Calculated properties

| Crystal | System | Method | Remark | Result |
|---|---|---|---|---|
| monoclinic β-Ga2O3 (C2/m) with 1.67% of the O atoms replaced by F (9.5×10²⁰ cm⁻³) | periodic array of neutral dopants, site beside 3 Ga (1 of them tetrahedral), at the undoped r2SCAN lattice, site symmetry m | DFT-r2SCAN | not checked against measurements; another form is close in energy, and other methods may prefer it | mean nearest-neighbor distance of F 2.091 Å; shortest nearest-neighbor distance of F 1.933 Å; longest nearest-neighbor distance of F 2.170 Å; displacement of F from the lattice site 0.11 Å; mean nearest-neighbor distance of the replaced atom in the undoped host 1.909 Å; mean linear lattice strain if the cell were freed 0.244 % |
| rhombohedral InGaZnO4 (R3m) with F substituting for 2.78% of the O (1.4×10²¹ dopants per cm³) | crystal with Ga and Zn in separate layers, periodic array of neutral dopants, site beside 1 Ga and 3 Zn, at the undoped r2SCAN lattice, site symmetry m | DFT-r2SCAN | not checked against measurements; the cell's shape limits the site symmetry; another form is close in energy, and other methods may prefer it | mean nearest-neighbor distance of F 2.176 Å; shortest nearest-neighbor distance of F 2.104 Å; longest nearest-neighbor distance of F 2.389 Å; displacement of F from the lattice site 0.21 Å; mean nearest-neighbor distance of the replaced atom in the undoped host 1.988 Å |